At the r2SCAN+rVV10 with HSE06 band edges level, interstitial F in BaSb2F12 (P-1) shows a (0/+) level relative to the valence band maximum of 1.91 eV, a donor ionization energy (0/+) of 5.48 eV, an acceptor ionization energy (-/0) of 3.00 eV and a (-/0) level's depth below the conduction band minimum of 4.38 eV. At the DD-RSH-CAM level, the Zn_In defect in monoclinic silver zinc indium sulfide Ag2ZnIn2S5 (Cm) (at (0.81, 0, 0.8), Wyckoff 2a) shows an acceptor ionization energy (-/0) of 0.11 eV and a (-/0) level's depth below the conduction band minimum of 1.59 eV.